Calculated properties

crystal & space group & system & theory & remark & result \\
\hline
α-quartz SiO$_2$ & - & aluminum–gallium defect pair (AlSi–GaSi), in its lowest form at each charge & r²SCAN & the supercell may bias an open shell's anisotropy; not checked against measurements & ∂E^f/∂ε$_{biax}$, (001) plane, tensile ε > 0, q = -1, E$_F$ = VBM -81 meV/%; lowest slope of formation energy vs. tensile strain among defect orientations, uniaxial stress along [100], charge -1, Fermi level at the valence band maximum -49 meV/%; maximum strain derivative of the defect formation energy over orientations, uniaxial tension along [100], charge state -1, Fermi level at the VBM -26 meV/% \\
wurtzite GaN & - & boron–fluorine defect pair ($\mathrm{B_{Ga}}$–$\mathrm{F_{i}}$), charge -1, C3v symmetry, local vibrational mode: the 2nd highest of 7 & PBEsol at r2SCAN's lattice & - & ν$_{harm}$ 804 cm⁻¹ \\
polar orthorhombic (Pca21) ZrO$_2$ with Ba on 6.25% of the cation sites and compensating vacancies on 3.12% of the O sites & - & clamped to the polar phase's (111) plane at -2% biaxial strain, in its own lowest orientation, one quasi-random Zr30Ba2O62 cell & PBEsol & not checked against measurements & energy referenced to the polar Pca21 film 0.0 meV per formula unit \\
amorphous In-Zn oxide (In:Zn = 1:5) & - & O atom (bonded to 1 In and 3 Zn at 1.96 to 2.16 Å), defect-free, quenched sample 3 & r²SCAN & such values missed their lab check; a learned potential made the glass & C_Q(¹⁷O) -2.32 MHz; quadrupole asymmetry parameter η 0.59 \\
c-In$_2$O$_3$ & - & aluminum atom occupying an indium lattice site (AlIn), S6-symmetric In site, charge +2 & HSE06 (partly with r2SCAN force constants) + T-matrix & not checked against measurements; the defect's scattering is probably a little low; a charged defect's resonance can depend on the cell's size; rough, as an atom is too loosely held to be harmonic & first (lowest) phonon-scattering resonance frequency, from phase shifts, whether sharp or broad 0.96 THz \\
Au at the Σ19 (116)[1-10] symmetric tilt grain boundary in bcc Mo & - & one solute atom per 0.61 nm² & RPBE & only its sign in r2SCAN was checked against measurements & change in ideal work of separation per segregant atom, Rice-Wang thermodynamic model, segregant remaining at its as-fractured site (negative if embrittling) -0.71 eV \\
amorphous InGaZnO$_4$ & - & O atom (bonded to 2 Ga and 1 Zn; 3.54 Å from the defect) at an O vacancy (charge +2; the missing O was bonded to 3 In; nearest metals In at 2.1 Å, In at 2.2 Å, In at 2.4 Å, Ga at 3.2 Å and In at 3.3 Å) & LAK on r2SCAN geometries & such values missed their lab check; a learned potential made the glass & C_Q(¹⁷O) 5.35 MHz \\
Pca2₁ ZrO$_2$ with 6.25% V on cation sites and 3.12% N on anion sites & - & stress-free, one quasi-random Zr30V2O62N2 cell, uniform polarization reversal with oxygen crossing the cation planes, through Pbcm & r2SCAN+rVV10 & - & mean anion displacement between the two polarization states, relative to the cations 0.744 Å; average dynamical charge per anion along the switching path -2.04 e \\
Ru$_2$Al$_3$ & I4/mmm, #139 & helium in an interstitial position ($\mathrm{He_{i}}$), another low site, He next to 1 Al and 1 Ru, 1.14 Å from the nearest ideal Al site & r²SCAN & - & ħω_min of the three He normal modes (frozen host) 47 meV; energy quantum of the second-highest of the three localised helium vibrations with the host held fixed 47 meV; energy of the highest of the three local vibrational modes of He in a frozen host lattice 97 meV \\
gaseous Si2H5 & - & name: disilanyl radical & G0W0@ωB97X-D3(BJ)//ωB97X-D3(BJ) & not checked against measurements & binding energy of the occupied level numbered 1 from the HOMO, degenerate sets counted once 8.5 eV; binding energy of the occupied level numbered 2 from the HOMO, degenerate sets counted once 11.0 eV; binding energy of the occupied level numbered 3 from the HOMO, degenerate sets counted once 11.3 eV; binding energy of the occupied level numbered 4 from the HOMO, degenerate sets counted once 12.5 eV; binding energy of the occupied level numbered 5 from the HOMO, degenerate sets counted once 12.8 eV; binding energy of the occupied level numbered 6 from the HOMO, degenerate sets counted once 13.2 eV \\
gallium zinc oxide (amorphous, 1 Ga per 1 Zn) & - & O atom (bonded to 2 Ga; 2.82 Å from the defect) at interstitial H (charge -1; as H on metal; nearest metals Zn at 1.6 Å, Zn at 1.8 Å, Ga at 3.1 Å, Ga at 3.1 Å and Zn at 3.3 Å) & r²SCAN & not checked against measurements; a learned potential made the glass; usually not the lowest form at this charge; without the cell's charged background, about 0.2 eV higher per unit of positive charge; with the core hole its sign may differ & O 1s BE shift (initial state only) vs. mean O BE of the defect-free film -0.81 eV; change in the atom's initial-state O 1s binding energy on introducing the defect 0.02 eV \\
protolytic elimination of HBr from BBr$_3$ + H$_2$O$_2$ to form BBr$_2$OOH in the gas phase & - & - & ωB97X-D3(BJ) & - & r(B–O) for the bond formed in the first product 1.35 Å; Mayer bond order (MBO) of the newly formed B–O bond in the first product 1.43; Hirshfeld partial charge on the B atom of the first product 0.16 e; r(H–Br) for the bond formed in the second product 1.42 Å; Mayer bond index for the H-Br bond formed in the second product 0.99 \\
elementary step RhCl(CO)$_2$* → RhCl(CO)* + CO* on RhAl(110) (Al/Rh termination) precovered with 5.9 CH$_3$ per nm² & - & 1.01 nm² cell & harmonic transition-state theory on optB88-vdW//rev-vdW-DF2 & the same calculation in rev-vdW-DF2 missed its lab check on clean surfaces' barriers; any barrier to entering the layer is left out; may be too fast, as any rise to the separated fragments isn't counted & log10 of the unblocked reaction probability per gas-surface encounter at 300 °C (no blocking by the layer) 0.0 \\
gas-phase formation of RhClF$_5$ and SiCl$_3$F from RhF$_6$ and SiCl$_4$ via ligand exchange & - & - & ωB97X-D3(BJ) & - & r(Rh–Cl) for the bond formed in the first product 2.37 Å; Mayer bond order (MBO) of the newly formed Rh–Cl bond in the first product 0.64; Hirshfeld partial charge on the Rh atom of the first product 0.86 e; r(Si–F) for the bond formed in the second product 1.58 Å; Mayer bond index for the Si-F bond formed in the second product 1.18; Hirshfeld charge on Si in the second product 0.42 e \\
single V adatom on clean MgO(100) & - & - & rev-vdW-DF2 & the same calculation in r2SCAN+rVV10 missed its lab check on barriers; assumes that the spin changes freely along the path; functionals disagree on its spin & hopping diffusion barrier E$_{hop}$ along the lowest-barrier direction 0.459 eV \\
SiO$_2$-on-silicon system with (110) substrate orientation & - & Si atom (bonded to 1 O at 1.66 Å and 3 Si at 2.34 to 2.40 Å; 5.3 Å from the defect's centre; 0.7 Å into the Si from the interface) at interstitial H (charge +1; 0.1 Å into the amorphous SiO2 from the interface) in a stack & HSE06 ΔSCF & atoms' shifts narrowly missed their lab check; one small model of the interface; the frozen core made Si's shifts 12% too large in test molecules & Si 2p CLS vs. the same atom with the defect absent 0.26 eV \\